amorphous In-Ga oxide (In:Ga = 2:1), In atom (bonded to 4 O; to 5 O without the defect; 2.57 Å from the defect) at an O vacancy holding two H (charge +2; as one H on metal and a hydroxyl; the missing O was bonded to 4 In; nearest metals In at 2.1 Å, In at 2.2 Å, In at 2.5 Å, In at 2.6 Å and Ga at 3.6 Å) by r2SCAN (remark: not checked against measurements; a learned potential made the glass; without the cell's charged background, about 0.2 eV higher per unit of positive charge; with the core hole its sign may differ) → initial-state In 1s binding-energy shift (relative to its element's mean in the defect-free film) 0.44 eV, initial-state In 1s binding-energy shift (relative to the same atom without the defect) 0.43 eV
low-density a-InGaZnO₄ (ρ = 4.75 g/cm³), In atom (with a share of the trapped electrons; neighbours O at 2.07, 2.30 and 2.31 Å; nearest metal In at 2.80 Å; 1.41 Å from the defect) at an O vacancy with one H 3.0 Å away (charge -1; as H on metal; the missing O was bonded to 2 In and 1 Zn; the metals nearest to the vacant site are In at 1.4 Å, In at 2.4 Å, Zn at 2.6 Å, Ga at 3.1 Å and In at 3.7 Å) by r2SCAN (remark: not checked against measurements; a learned potential made the glass; metals trap two of the electrons, and in HSE06 such forms are almost never as stable as charge +1; without the cell's charged background, about 0.2 eV higher per unit of positive charge; with the core hole its sign may differ) → initial-state In 1s binding-energy shift (relative to its element's mean in the defect-free film) 0.23 eV, initial-state In 1s binding-energy shift (relative to the same atom without the defect) -0.02 eV
the reaction CHC(O)CCHO* → CC(O)CCHO* + H* on Ir(100) by rev-vdW-DF2 → C-H distance in the transition state (breaking bond) 1.51 Å, magnitude of the transition state's imaginary frequency (rigid slab) 868 cm-1, net Bader charge on the adsorbate in the transition state -0.90 e, zero-point correction to the forward barrier -0.16 eV
free-standing (110)-oriented anatase TiO₂ film (I41/amd, 12 cation layers thick), each surface carrying 1 added HF per 25 Å² by r2SCAN+rVV10 (remark: not checked against measurements) → surface stress along the cell's 5.34 Å edge (positive if tensile) -0.94 N/m, surface stress perpendicular to the cell's 5.34 Å edge (positive if tensile) -0.46 N/m, magnitude of the shear surface stress along the cell's 5.34 Å edge 1.30 N/m
vacancy on an As site with H incorporated, near the interface of Al₂O₃ on GaAs(001) with Ga termination, 1.7 Å below interface 1 on the GaAs side, top Al₂O₃/cation-terminated GaAs(001) interface by HISS (remark: one site in one model; a metastable level in HSE06; the passivant doesn't stay bonded at the defect; includes a wider rearrangement of the stack; its depth differs with its charge; the same calculation in HSE06 missed its lab check) → transition level above valence band of GaAs (+4/+3) 0.50 eV, transition level above valence band of GaAs (+2/+1) 0.76 eV, transition level above valence band of GaAs (+1/0) 0.35 eV
TiSi₂ (Cmcm), freestanding [001]-oriented nanowire, 0.45 nm in diameter,, wire stoichiometry TiSi₃, 4 atoms in the 1D unit cell by PBEsol on rescaled r2SCAN geometries (remark: partly reconstructed from the ideal cut) → largest atomic magnetic moment 1.35 μB, lowest atomic magnetic moment (negative if opposed to the largest) -0.03 μB, net sum of the atomic magnetic moments (per 4-atom cell) 1.32 μB
B absorbed interstitially just under the Si-terminated (112) surface of WSi₂ (tetragonal), most stable subsurface site at depths of 2.15 to 4.3 Å, 1.2 B per nm² by BEEF-vdW on rescaled rev-vdW-DF2 geometries (remark: the same calculation in rev-vdW-DF2 missed its lab check on pure metals) → absorption energy (B taken from gaseous BH3 minus 3/2 H2, negative if exothermic) -0.03 eV
Al(CH₃) adsorbed on Rh(100), slab area 1.16 × 10⁻¹⁴ cm² per cell by rev-vdW-DF2 → work function (10.3 per nm²) 4.97 eV, mean Bader charge per adsorbate (10.3 per nm²) 1.26 e
reaction Ru(CH2CHCHCH2)(PhEt)* + O* → Ru(CH2CHCHCH)(PhEt)* + OH* on Ru(0001), PhEt: ethylbenzene by RPBE//rev-vdW-DF2 (remark: a bond is so stretched that an adsorbate may be little more than its pieces; the barrier may be far too high, as the path may not begin at the reactant's lowest pose) → activation barrier from the separately adsorbed reactants 2.22 eV
a-SiO₂ surface at a coverage of 4.1 OH/nm², band of the C-H stretch of CH bonded to two C and Ru (5 modes per cell) at the reacting site before the step O-H* + O-Ru(C5H5)* → (O)2Ru* + CpH (earlier: RuCp2 binds at O-H and loses Cp as CpH), computational cell 1.5 nm² in area by rev-vdW-DF2 (remark: not checked against measurements; one small patch, and a learned potential made the glass) → infrared intensity (per cell, field normal to the surface) 1.1 km/mol
amorphous indium zinc oxide with an atomic In:Zn ratio of 5:1, In atom (bonded to 5 O at 2.01 to 2.26 Å), defect-free quenched configuration #5 by LAK on r2SCAN geometries (remark: such values missed their lab check, which had only other elements; a learned potential made the glass; the sign means little, as η is near 1) → quadrupole coupling C_Q of ¹¹⁵In 243 MHz
β-Si3N4 (P63/m), Tc on Si's site, charge +1, spin 1, about Cs symmetry, nucleus: Tc with 4 N at 1.83 to 1.92 Å, part of the defect and with the most spin by HSE06 (remark: transition-metal guests' couplings missed their lab check; the orbital term is left out, and may be large) → isotropic ⁹⁹Tc hyperfine coupling a -273 MHz, axial ⁹⁹Tc hyperfine coupling b (A∥ = a + 2b) 37.6 MHz
the reaction BOC(CH3)(CHC(CH3)(O))* → acac* + B* on Mo(111), acac: acetylacetonate by rev-vdW-DF2 (remark: not checked against measurements) → reaction energy (each species adsorbed separately) -0.12 eV
a Si vacancy near the interface of HfO2/SiO2 on Si(110), 2.8 Å into the Si from interface 1, the upper (110) face of Si against SiO2, at a site bonded to 4 Si, Fermi level at the VBM of Si, against Si by r2SCAN (remark: one site in one model; includes a wider rearrangement of the stack; not checked against measurements) → formation energy (charge +1) 2.81 eV
cubic Y₂O₃ (Ia-3), complex of a Ca dopant on an Y site and a Hf dopant on an Y site (Ca_{Y}–Hf_{Y}), charge 0, on the Y site with 6 O at 2.25 to 2.33 Å and the Y site with 6 O at 2.28 Å, atom: O with 1 Hf at 2.05 Å, 2 Y at 2.28 to 2.37 Å and 1 Ca at 2.46 Å, 2.1 Å from the defect by HSE06 ΔSCF on r2SCAN geometries (remark: such values missed their lab check) → core-level O 1s binding-energy shift (relative to the perfect crystal) 0.17 eV
Al(CH₃)₃ adsorbed on the Al-terminated NiAl(100) surface by detailed balance with unit sticking on optB88-vdW//rev-vdW-DF2 (remark: the same calculation in rev-vdW-DF2 missed its lab check on binding energies; some starts fell apart, so it may be short-lived) → log10 of the desorption rate constant in s⁻¹ (200 °C) 3.7, log10 of the desorption rate constant in s⁻¹ (300 °C) 6.2, log10 of the desorption rate constant in s⁻¹ (400 °C) 8.0
rutile GeO₂, complex of an Al dopant on a Ge site and an Al dopant on a Ge site (Al_{Ge}–Al_{Ge}), charge -1, spin 1/2, about Cs symmetry, nucleus: Ge with 6 O at 1.84 to 1.97 Å, 1.97 Å from the atom with the most spin by PBEsol on HSE06 geometries → quadrupole coupling eQVzz/h of ⁷³Ge 17.3 MHz, net spin on the atom (in its Voronoi cell) -0.005 electrons
amorphous In-Ga-Zn oxide (In:Ga:Zn = 1:3:6), O atom (bonded to 1 Ga and 3 Zn; 3.46 Å from the defect) at an O vacancy holding one H (charge +1; as H on metal; the missing O was bonded to 2 Ga and 2 Zn; nearest metals Zn at 1.8 Å, Ga at 1.9 Å, Ga at 2.4 Å, Zn at 2.4 Å and Ga at 3.5 Å) by LAK on r2SCAN geometries (remark: such values missed their lab check; a learned potential made the glass) → quadrupole coupling C_Q of ¹⁷O 2.84 MHz
a-InGaZnO (In:Ga:Zn = 1:2:1), O atom (bonded to 2 Ga and 1 Zn; 2.66 Å from the defect) at an O vacancy holding one H (charge -1; as H on metal; the missing O was bonded to 1 In and 2 Ga; nearest metals Ga at 1.9 Å, Ga at 1.9 Å, Zn at 3.0 Å, Ga at 3.1 Å and Ga at 3.2 Å) by r2SCAN (remark: not checked against measurements; a learned potential made the glass; it may ionize in a larger cell; metals trap two of the electrons, and in HSE06 such forms are almost never as stable as charge +1; includes a lasting rearrangement of the glass; without the cell's charged background, about 0.2 eV higher per unit of positive charge; with the core hole its sign may differ) → initial-state O 1s binding-energy shift (relative to its element's mean in the defect-free film) 0.06 eV, initial-state O 1s binding-energy shift (relative to the same atom without the defect) 0.10 eV
amorphous Ga-Zn oxide (Ga:Zn = 2:1), O atom (of those within 4 Å) whose 1s level changes most at an O vacancy (charge +2) by LAK with a full core hole on r2SCAN geometries (remark: such values missed their lab check; a learned potential made the glass; some sites include a lasting rearrangement of the glass) → scatter (1σ) of the shift of the centroid of the O K-edge absorption (over 34 sites) 0.32 eV, shift of the centroid of the O K-edge absorption (relative to the same atom without the defect, mean over the 14 sites where it's bonded to 2 Ga and 1 Zn) -0.09 eV, shift of the centroid of the O K-edge absorption (relative to the same atom without the defect, mean over the 3 sites where it's bonded to 2 Ga and 2 Zn) -0.12 eV, shift of the centroid of the O K-edge absorption (relative to the same atom without the defect, mean over the 9 sites where it's bonded to 3 Ga) -0.27 eV, shift of the centroid of the O K-edge absorption (relative to the same atom without the defect, mean over the 3 sites where it's bonded to 3 Ga and 1 Zn) 0.05 eV, shift of the centroid of the O K-edge absorption (relative to the same atom without the defect, mean over the 3 sites where it's bonded to 1 Ga and 3 Zn) -0.49 eV
gas-phase oxidative addition NbHCp2 + HI → NbH2Cp2I by collision theory for hard spheres 5 Å across (remark: not checked against measurements; no saddle was found, and the real rate may be far lower; needs a change of spin, so may be far slower; may be far slower at low pressure) → log10 of an upper bound on the rate constant in cm³ molecule⁻¹ s⁻¹ (100 °C, singlet path, high-pressure limit) -9.6, log10 of an upper bound on the rate constant in cm³ molecule⁻¹ s⁻¹ (200 °C, singlet path, high-pressure limit) -9.6, log10 of an upper bound on the rate constant in cm³ molecule⁻¹ s⁻¹ (300 °C, singlet path, high-pressure limit) -9.5, log10 of an upper bound on the rate constant in cm³ molecule⁻¹ s⁻¹ (400 °C, singlet path, high-pressure limit) -9.5
amorphous In-Zn oxide (In:Zn = 1:1), O atom (neighbours Zn at 2.02 Å (which has 5 O), In at 2.17 Å (5 O), In at 2.18 Å (5 O), Zn at 2.29 Å (4 O); 2.66 Å from the defect) at an O vacancy (charge 0; the missing O was bonded to 2 In and 2 Zn; nearest metals In at 1.7 Å, In at 2.0 Å, Zn at 2.1 Å, Zn at 2.5 Å and In at 3.6 Å) by LAK ΔSCF on r2SCAN geometries (remark: not checked against measurements; a learned potential made the glass) → core-level O 1s binding-energy shift (relative to its element's mean in the defect-free film) -0.07 eV
hexagonal La₂O₃, Fe dopant on a La site (Fe_{La}), charge +2, spin 7/2, about Cs symmetry, nucleus: La with 7 O at 2.33 to 2.71 Å, 5.87 Å from the atom with the most spin, mean of 2 alike by HSE06 → net spin on the atom (in its Voronoi cell) 0.011 electrons, net s spin on the atom (in its PAW sphere) 0.001 electrons, net p spin on the atom (in its PAW sphere) 0.009 electrons, net d spin on the atom (in its PAW sphere) -0.002 electrons, net f spin on the atom (in its PAW sphere) 0.003 electrons
the reaction Cu(CF3C(O)CC(CF3)O)(vtms)* → Cu(vtms)* + CF3C(O)CC(CF3)O* on Al/Cu-terminated θ-CuAl2(101), vtms: vinyltrimethylsilane, SiC5H12 by r2SCAN+rVV10//rev-vdW-DF2 (remark: this method puts whole depositions too far uphill; a bond is so stretched that an adsorbate may be little more than its pieces) → reaction energy (each species adsorbed separately) -0.92 eV